| Compound | Space group | System | Theory | Remark | Result | measured |
|---|---|---|---|---|---|---|
| monoclinic SnSSe | Cm | two-dimensional crystal, 2L | vdW-DF | doubtful | electron effective mass m* 0.35 m0 | - |
| wurtzite ZnSe (10$\bar{1}$0) surface | - | 14.0 Å slab | DFT (PBEsol) | doubtful: it includes the strain energy of another functional's geometry | surface energy 0.36 J/m2 | ZnSe (F-43m): surface energy 0.6 J/m² ((110) face, fracture energy, fracture experiments) |
| rhombohedral Ga$_{5}$PAs$_{4}$ (11$\bar{2}$0) surface | R3m | 6.0 Å slab | HSE06+D3(BJ) | - | computed band gap E$_{g}$ 0.93 eV | bulk GaP0.2As0.8 (alloy, F-43m): band gap 1.65 eV (300 K, direct, electroreflectance) |
| monoclinic Al$_{5}$InN$_{2}$P$_{4}$ | Pm | - | TPSS | - | m$_{h}$* (harmonic average over directions) 0.364 m0 | - |